DFT results

We ran one-shot HSE06 on r²SCAN+rVV10 orbitals and geometries on an unsupported 5-cation-layer (111) slab cleaved from ferroelectric o-Hf0.5Zr0.5O2 (Pca21) (P ∥ c, alternating Hf/Zr planes, 1×2 cell, 1 adsorbed F⁻ (+ face) and 1 O → F (− face) per 91 Å²) (remark: this method missed its lab check; the k-mesh can miss a band edge) and found that its E_vac − E_VBM(bulk) at the positive polar surface is 7.92 eV and its IE from the bulk valence band edge (P⁻ face) is 8.49 eV.

We ran r²SCAN+rVV10 on an isolated slab with 5 metal-atom layers built from bulk P42/nmc HfO2 in the (101) orientation (indexed with a = 3.6 Å, b = 3.6 Å, c = 5.2 Å, clean slab biaxially strained by -1.5%) (remark: the same calculation in HSE06 missed its lab check; the k-mesh can miss a band edge) and found that its E_vac − E_VBM(bulk) averaged over both surfaces is 7.76 eV.

When a free-standing ZrO2 slab (parent phase: monoclinic P21/c, orientation: (101), cation layers: 7) (no adsorbates) is calculated with HSE06 on r²SCAN+rVV10 geometries (remark: not checked against measurements; the k-mesh can miss a band edge), the IP (average of both sides) is 7.06 eV, the depth of the conduction band minimum below the vacuum level, averaged over both faces is 1.52 eV and the calculated energy band gap (counting any surface states) is 5.54 eV.

We ran one-shot HSE06 on r²SCAN+rVV10 orbitals and geometries on a free-standing brookite TiO2(100) slab with 6 cation layers (indices based on a 9.2 × 5.4 × 5.1 Å unit cell, F substituted for 1 O per 28 Å² on each face, 2 F per O removed) (remark: this method missed its lab check; the k-mesh can miss a band edge) and found that its E_vac − E_VBM(bulk) averaged over both surfaces is 9.42 eV.

When an isolated slab of 8 cation layers cleaved from bulk α-Al2O3 (corundum, R-3c) along the (0001) plane (hkl for a 4.8 × 4.8 × 13.0 Å cell, 1 O_ads (peroxo) per 20 Å² cell per side) is calculated with one-shot HSE06 on r²SCAN+rVV10 orbitals and geometries (remark: this method missed its lab check; the k-mesh can miss a band edge), the E_vac − E_VBM(bulk) averaged over both surfaces is 8.40 eV.

When a free-standing (101) film of 6 cation layers cut from tetragonal (P42/nmc) Hf0.5Zr0.5O2 (indexed on a 3.6 × 3.6 × 5.2 Å cell, Hf and Zr in alternate planes, bare, doped with 1 Ti for Hf per 45 Å² cell, dopants in the outermost cation layer) is calculated with one-shot HSE06 on r²SCAN+rVV10 orbitals and geometries (remark: not checked against measurements; the doped film is only metastable; the k-mesh can miss a band edge), the IP (surface near the dopants) is 7.66 eV, the IE (face away from the dopants) is 7.89 eV, the E_vac − E_CBM at the surface near the dopants is 2.96 eV, the electron affinity Eea of the film face away from the dopants is 3.19 eV and the calculated energy band gap (counting any surface states) is 4.71 eV.

We ran r²SCAN+rVV10 on a free-standing (-111) film of 6 cation layers cut from monoclinic (P21/c) HfO2 (bare, doped with 1 Si for Hf per 44 Å² cell, dopants in the outermost cation layer) (remark: not checked against measurements; the k-mesh can miss a band edge) and found that its IP (surface near the dopants) is 7.60 eV, its IE (face away from the dopants) is 6.85 eV, its E_vac − E_CBM at the surface near the dopants is 3.40 eV, its electron affinity Eea of the film face away from the dopants is 2.64 eV and its calculated energy band gap (counting any surface states) is 4.21 eV.

When a free-standing (111) film of 3 cation layers cut from cubic (fluorite, Fm-3m) CeO2 (bare) is calculated with one-shot HSE06 on r²SCAN+rVV10 orbitals and geometries (remark: this method missed its lab check; the k-mesh can miss a band edge), the E_vac − E_VBM(bulk) averaged over both surfaces is 7.20 eV.

We ran r²SCAN+rVV10 on a free-standing (10-10) film of 3 cation layers cut from wurtzite (P63mc) AlN (bare) (remark: not checked against measurements; it may have no barrier to the lower form; only metastable; the k-mesh can miss a band edge) and found that its IP (average of both sides) is 5.88 eV, its depth of the conduction band minimum below the vacuum level, averaged over both faces is 2.81 eV and its calculated energy band gap (counting any surface states) is 3.06 eV.

When a free-standing HfO2 slab (parent phase: monoclinic P21/c, orientation: (-111), cation layers: 6) (bare, doped with 1 Al for Hf and 1 F for O per 44 Å² cell, dopants in the outermost cation layer) is calculated with r²SCAN+rVV10 (remark: not checked against measurements; the k-mesh can miss a band edge), the IP (surface near the dopants) is 6.77 eV, the IE (face away from the dopants) is 6.84 eV, the E_vac − E_CBM at the surface near the dopants is 2.58 eV, the electron affinity Eea of the film face away from the dopants is 2.65 eV and the calculated energy band gap (counting any surface states) is 4.19 eV.

We ran r²SCAN+rVV10 on free-standing wz-GaN(0001) (bulk space group P6_3mc, thickness of 3 cation layers) (2×2 slab model with a 35 Å² cross section, F⁻/H⁺ added to the positive/negative side, 3 per side) (remark: the same calculation in HSE06 missed its lab check; sensitive to the arrangement of H; the k-mesh can miss a band edge) and found that its E_vac − E_VBM(bulk) at the positive polar surface is 7.48 eV and its IE from the bulk valence band edge (P⁻ face) is 4.36 eV.

We ran one-shot HSE06 on r²SCAN+rVV10 orbitals and geometries on a free-standing Hf0.5Zr0.5O2 slab (parent phase: monoclinic P21/c, orientation: (-111), cation layers: 6) (Hf and Zr in alternate planes, bare, doped with 2 La for Hf and 1 O vacancy per 44 Å² cell, dopants in the second cation layer) (remark: not checked against measurements; includes a move of the O vacancy to the surface; the k-mesh can miss a band edge) and found that its IP (surface near the dopants) is 7.52 eV, its IE (face away from the dopants) is 7.57 eV, its E_vac − E_CBM at the surface near the dopants is 2.29 eV, its electron affinity Eea of the film face away from the dopants is 2.34 eV and its calculated energy band gap (counting any surface states) is 5.23 eV.

When a free-standing (001) film of 3 cation layers cut from rutile (P42/mnm) GeO2 (bare, held to its symmetry) is calculated with one-shot HSE06 on r²SCAN+rVV10 orbitals and geometries (remark: this method missed its lab check; keeps its phase only while its symmetry is held; the k-mesh can miss a band edge), the E_vac − E_VBM(bulk) averaged over both surfaces is 8.64 eV.

We ran one-shot HSE06 on r²SCAN+rVV10 orbitals and geometries on a free-standing (01-11) film of 8 cation layers cut from hexagonal (P-3m1) La2O3 (indexed on a 3.9 × 3.9 × 6.1 Å cell, bare) (remark: not checked against measurements; the k-mesh can miss a band edge) and found that its IP (average of both sides) is 5.77 eV, its depth of the conduction band minimum below the vacuum level, averaged over both faces is 1.01 eV and its calculated energy band gap (counting any surface states) is 4.76 eV.

When a free-standing (10-10) film of 6 cation layers cut from wurtzite (P63mc) ZnO (2×1 cell, with 2 × (O replaced by 2 F) on each face per 34 Å² cell) is calculated with r²SCAN+rVV10 (remark: not checked against measurements; the k-mesh can miss a band edge), the IP (average of both sides) is 7.91 eV, the depth of the conduction band minimum below the vacuum level, averaged over both faces is 6.41 eV and the calculated energy band gap (counting any surface states) is 1.50 eV.

We ran r²SCAN+rVV10 on a free-standing HfO2 slab (parent phase: monoclinic P21/c, orientation: (-111), cation layers: 6) (bare slab, 2 Sm_Hf + 1 V_O per 44 Å² cell, Sm in the topmost cation layer) (remark: not checked against measurements; the k-mesh can miss a band edge; 4f levels left out) and found that its IP (surface near the dopants) is 5.55 eV, its IE (face away from the dopants) is 6.84 eV, its E_vac − E_CBM at the surface near the dopants is 1.64 eV, its electron affinity Eea of the film face away from the dopants is 2.93 eV and its calculated energy band gap (counting any surface states) is 3.91 eV.

When C2/m β-Ga2O3 as a free-standing (001) film of 8 cation layers (clean slab, indexed to a 12.2 × 3.0 × 5.8 Å bulk cell) is calculated with r²SCAN+rVV10 (remark: the same calculation in HSE06 missed its lab check; the k-mesh can miss a band edge), the E_vac − E_VBM(bulk) averaged over both surfaces is 9.70 eV.